When a SiC(11-20) slab in P3m1 (film thickness 9.3 Å) is calculated with PBEsol, the average nearest-neighbor distance ⟨dNN⟩ is 1.737 Å, the z_max − z_min of the slab's atomic positions is 7.850 Å and the shortest interatomic distance d_min is 1.360 Å.
When NiO8ICl in R3 is calculated with rVV10, the formation energy is -0.2 eV/atom.
When the neutral O vacancy in ZnFe2O4 in I4_1/amd (simulation box of 28 atoms) is calculated with optB88-vdW (remark: doubtful: the moment doesn't fit the electron count, so bands are partly filled on this k-mesh), the total spin magnetic moment of the cell is 0.734 Bohr magnetons and the largest single-site spin moment (m_max) is 3.772 Bohr magnetons.
We ran PBE on a CrS2(110) slab in I-42d (film thickness 7.2 Å) (remark: doubtful: the cells may differ in a second way, such as a distortion that only some of them made, so their differences needn't come from the stated change) and found that its net spin moment is 0.6 μB per atom.
We ran PBE on ordered Si0.75Ge0.25 in P-4m2 and found that its volume per atom is 21 Å^3/atom.
When the (11-20) surface of TaWN2 in P3m1 (4.5 Å film) is calculated with PBEsol, the D(E) averaged from about 0.2 eV below to about 0.2 eV above EF is 0.365 states/eV per atom.
When a TiW3(100) slab in C2/m (film thickness 4.5 Å) is calculated with PBEsol, the D(E) averaged from about 0.2 eV below to about 0.2 eV above EF is 1.420 states/eV per atom.
When a nanosheet of NbWSe4 in Cm (1 monolayer) is calculated with PBE+D3(BJ), the average nearest-neighbor distance ⟨dNN⟩ is 2.552 Å, the out-of-plane distance between the outermost atoms is 3.438 Å, the cell parameter a is 3.367 Å and the lattice constant b is 5.826 Å.
We ran PBEsol+D3(BJ) on an In2PBr(100) slab in Pmn2_1 (film thickness 6.2 Å) and found that its conduction band minimum below the vacuum level is 4.4 eV.
We ran PBE on ScAlO3 in R3c and found that its elastic Debye temperature θD is 763.8 K.
We ran r2SCAN on Ba2ZrSnO6 in Fm-3m and found that its volume per atom is 14 Å^3/atom.
We ran PBEsol on an alpha-cristobalite SiO2(001) slab (film thickness 8.8 Å) and found that its ionization potential (IP) is 8.1 eV. As measured, SiO2 (amorphous) has an ionisation energy of 9.4 eV.
When Na2Se3 in Cmc21 is calculated with PBEsol (remark: without LO-TO splitting), the highest phonon wavenumber at q = 0 (without LO–TO splitting) is 234 1/cm.
We ran PBEsol on ZnO in F-43m and found that its cell parameter a is 4.559 Å, its ρ_calc is 5.704 g/cc, its average nearest-neighbor distance ⟨dNN⟩ is 1.974 Å and its mean bond length at the O site for 4-fold coordination is 1.974 Å. When it is measured, a = 4.47 Å (zinc-blende). When ZnO (P63mc) is measured, the density is 5.6 g/cm³ (pigment).
We ran SevenNet-l3i5 (machine-learned potential) on Ga substituting for Pd in Pd in Fm-3m (1 in 27) and found that its substitutional energy is -2.1 eV.
We ran r2SCAN+SOC on Ta3CN2 in R32 and found that its D(E) averaged from about 0.4 eV below to about 0.4 eV above EF is 0.429 states/eV per atom.